Computed values

HISS predicts that the C_O-H complex near the amorphous Al$_2$O$_3$/bixbyite In$_2$O$_3$(001) interface (at a depth of 2.5 Å from interface 1 in bixbyite In$_2$O$_3$) (remark: one site in one model; the passivant doesn't stay bonded at the defect; includes a wider rearrangement of the stack; its depth differs with its charge; the same calculation in HSE06 missed its lab check) has a transition level above valence band of bixbyite In2O3 (+3/-1) of 3.43 eV.